Task: estimate the HSE06 hybrid DFT result for the C-C pair (C_N–C_B) in hexagonal BN (at the measured lattice, charge +1, spin 1/2, about C2v symmetry, nucleus: B with 3 N at 1.43 to 1.51 Å, 2.85 Å from the atom with the most spin, mean of 2 alike) (remark: in a test radical the isotropic part was over 25% off the all-electron value).
Answer: ¹¹B Fermi contact term A_iso -3.05 MHz and b(¹¹B) (A∥ = a + 2b) -0.35 MHz